r2SCAN+rVV10 predicts that Ra2GaPS5 (Pnma) (no spin) has a theoretical least direct gap of 2.76 eV.

a photovoltaic cell's simulation (drift-diffusion, with HSE06's gap and AMSET on r2SCAN's bands) gives Tb2Se3 (Pnma) a cell efficiency in sunlight of 1.91 %, a fill factor in sunlight of 48 %, a short-circuit current per watt in sunlight of 246 mA/W and an open-circuit voltage in sunlight of 0.16 V.

r2SCAN meta-GGA gives AcAlO$_{3}$ (Pm$\bar{3}$m, cubic) a shear modulus of 135 GPa and a Young's modulus of 331 GPa.

r2SCAN meta-GGA predicts that Sc3MgIn4 (I4/mmm) has a density of 5.81 g/cm³, an energy above competing phases of 23 meV/atom, a cohesive energy of 3.39 eV/atom and a states at Fermi level of 0.47 per eV per atom.